Computed values

Task: estimate the r2SCAN+rVV10 result for a tetragonal HgI2(001)/orthorhombic Te2SO7(010) stack.
Answer: work of separation 0.141 J/m², shortest distance across 3.58 Å and interface dipole -0.0435 eV

Q: What does r2SCAN+rVV10 give for P-6m2 ZrTe(11-20) on Pnma NiSi(011)?
A: The work of separation is 1.89 J/m², the shortest distance across is 2.54 Å and the contact potential is -1.06 eV.

Q: What does r2SCAN+rVV10 give for a cubic LiCl(100)/orthorhombic Y3TaO7(010) stack?
A: The work of separation is 0.787 J/m², the shortest distance across is 1.79 Å and the interface dipole is 0.313 eV.

Task: estimate the r2SCAN+rVV10 result for Zr(0001) on Zr-terminated SrZrO3(010) (remark: this method failed a lab check: a work of adhesion's change between two substrates).
Answer: work of separation 2.00 J/m², work of adhesion (at most twice the metal's surface energy) 2.00 J/m² and contact angle 88.5 degrees

Q: What does r2SCAN+rVV10 give for a ferroelectric orthorhombic ZrO2(100)/cubic MnS(100) stack?
A: The work of separation is 1.55 J/m², the shortest distance across is 2.02 Å and the interface dipole is 0.401 eV.

Q: What does r2SCAN+rVV10 give for a cubic Ba2MgWO6(111)/trigonal HfS2(0001) stack?
A: The work of separation is 0.538 J/m², the shortest distance across is 2.67 Å and the interface dipole is -1.54 eV.

Task: estimate the r2SCAN+rVV10 result for Fe(110) on LaInO3(001) (remark: this method failed a lab check: a work of adhesion's change between two substrates).
Answer: work of separation 2.27 J/m², work of adhesion (at most twice the metal's surface energy) 2.27 J/m² and contact angle 102 degrees

Task: estimate the r2SCAN+rVV10 result for a tetragonal Ca4As2O(001)/cubic CuI(110) stack.
Answer: work of separation 0.681 J/m², shortest distance across 2.28 Å and interface dipole -1.10 eV